Simulation summary

r²SCAN predicts that TaNb2B3O12 in I41/amd has a density of 6.15 g/cm³, an energy above competing phases of 0 meV/atom and a cohesive energy of 6.92 eV/atom. r²SCAN gives jadeite (NaAlSi₂O₆) in C2/c a density of 3.34 g/cm³, an energy above competing phases of -6 meV/atom and a cohesive energy of 6.11 eV/atom. In the lab, it shows a density of 3.33 g/cm³ (jadeite, polycrystal, natural jade). r2SCAN+rVV10 predicts that KGeAs in P6₃mc has a density of 3.86 g/cm³, an energy above competing phases of 25 meV/atom and a cohesive energy of 3.09 eV/atom. r²SCAN gives Sc₃GaZr₃O₁₂ in R3 a density of 5.17 g/cm³, an energy above competing phases of 17 meV/atom and a cohesive energy of 7.03 eV/atom.